Calculated properties

At the DFT-LDA level, the NbWCN (010) surface (Cm, #8) (8.7-Å-thick slab) shows a work function Φ of 4.53 eV.
According to GGA-PBE, a (010) slab of HfWO4 (~10 Å slab cut parallel to {110} of the tetragonal parent structure, with Se occupying the outermost O sites) has a work function Φ of 4.06 eV.